Simulation summary

We ran optB88-vdW//rev-vdW-DF2 on the surface step IrO(acac)* → IrO* + acac* on the Ir(111) surface (acac: acetylacetonate) (remark: this method puts whole depositions too far uphill) and found that its reaction energy (each species adsorbed separately) is -0.43 eV.
We ran r²SCAN+rVV10//rev-vdW-DF2 on the surface reaction CH$_{3}$CH$_{2}$I_ads → CH$_{2}$CH$_{2}$I_ads + H_ads on single-crystal W(110) (remark: not checked against measurements) and found that its reaction energy (each species adsorbed separately) is -0.78 eV.
We ran RPBE//rev-vdW-DF2 on the surface reaction HCN_ads → CH_ads + N_ads on single-crystal Ru(10$\bar{1}$1) (remark: not checked against measurements) and found that its reaction energy (each species adsorbed separately) is -1.10 eV.
We ran rev-vdW-DF2 on splitting of chemisorbed W(OH)F$_{4}$ into adsorbed WOF$_{4}$ and a hydrogen adatom on Si-terminated WSi$_{2}$(112) with the tetragonal structure (remark: this method puts whole depositions too far uphill) and found that its reaction energy (each species adsorbed separately) is 0.23 eV.
We ran optB88-vdW//rev-vdW-DF2 on the reaction Ni(tmeda)Cl2* + H* → Ni(tmeda)Cl* + HCl* on Si-terminated NiSi2(111) (tmeda: tetramethylethylenediamine) (remark: this method puts whole depositions too far uphill) and found that its reaction energy (each species adsorbed separately) is -0.24 eV.
We ran r²SCAN+rVV10//rev-vdW-DF2 on the surface reaction AlHI_ads → AlI_ads + H_ads on single-crystal Mo(110) (remark: this method puts whole depositions too far uphill; an adsorbate has partly split) and found that its reaction energy (each species adsorbed separately) is -0.29 eV.
When the reaction Mo((CH3)3CN)2N* → Mo((CH3)3CN)2* + N* on Mo/N-terminated β-Mo2N(001) is calculated with r²SCAN+rVV10//rev-vdW-DF2 (remark: this method puts whole depositions too far uphill; the program warned about an electronic state), the reaction energy (each species adsorbed separately) is -0.54 eV.
We ran r²SCAN+rVV10//rev-vdW-DF2 on the reaction cyclo[CH2CH2CH2CHCH2CH2CHCH]* → cod* + H* on Al-terminated θ-CuAl2(001) (cod: 1,5-cyclooctadiene) (remark: not checked against measurements) and found that its reaction energy (each species adsorbed separately) is 0.51 eV.
When the surface reaction PFO_ads → PF_ads + O_ads on single-crystal Rh(111) is calculated with rev-vdW-DF2 (remark: not checked against measurements), the reaction energy (each species adsorbed separately) is 0.05 eV.
When the reaction SiBr2I2* → SiBrI2* + Br* on Si-terminated tetragonal MoSi2(112) is calculated with rev-vdW-DF2 (remark: not checked against measurements; an adsorbate has partly split), the reaction energy (each species adsorbed separately) is -0.48 eV.
When the reaction O-H* + MoCl5 → O-MoCl4* + HCl at a full inhibitor layer of 2,2,6,6-tetramethyl-3,5-heptanedione (enol) (bound by Hthd + OH* → C11H19O2* + H2O; 1.4 per nm²), less one molecule per cell, on amorphous SiO$_{2}$ with 4.1 OH/nm² (cell footprint 1.45 nm²) is calculated with optB88-vdW//r²SCAN+rVV10 (remark: not checked against measurements; one patch of a glass that a learned potential made; the slab has a lower form), the reaction energy (from the separated reactants to the separated products) is -0.33 eV.
We ran rev-vdW-DF2//r²SCAN+rVV10 on the reaction SiH2Cl2(g) → SiHCl2* + H* (dissociative adsorption) at two neighbouring top atoms (bare Si and bare Si) on 4H-SiC(0001) that is otherwise covered with H (cell cross-section 0.98 nm² parallel to the surface) (remark: not checked against measurements; its electronic state is in doubt) and found that its reaction energy (from the separated reactants to the product) is -2.84 eV.
When the reaction [C11H19O2]* + Hf(NMe2)4 → NMe2* + [C11H19O2]Hf(NMe2)3* (Hf(NMe2)4 = tetrakis(dimethylamido)hafnium) at a full inhibitor layer of 2,2,6,6-tetramethyl-3,5-heptanedione (enol) (bound by Hthd → C11H19O2* + ½ H2; 1.3 per nm²) on bare Cu(111) (1.48 nm² cell) is calculated with optB88-vdW//r²SCAN+rVV10 (remark: not checked against measurements; a product has no bond to the surface, and might desorb), the reaction energy (from the separated reactants to the adsorbed products) is -2.31 eV.
When the reaction COOH* → CO2* + H* on Al/Co-terminated CoAl(110) is calculated with RPBE//rev-vdW-DF2 (remark: not checked against measurements), the reaction energy (each species adsorbed separately) is -0.37 eV.
When the reaction O-H* + hexyne → O-(hexyne·H)* (hexyne = 3-hexyne) on model native oxide of W: a-WO$_{3}$, 4.1 OH nm⁻² (cell footprint 1.46 nm²) is calculated with optB88-vdW//r²SCAN+rVV10 (remark: not checked against measurements; one patch of a glass that a learned potential made), the reaction energy (from the separated reactants to the adsorbed products, with the surface annealed) is -1.86 eV.
We ran r²SCAN+rVV10//rev-vdW-DF2 on CNH$_{2}$_ads → CNH_ads + H_ads on aluminum-terminated RuAl(100) (remark: not checked against measurements) and found that its reaction energy (each species adsorbed separately) is -0.19 eV.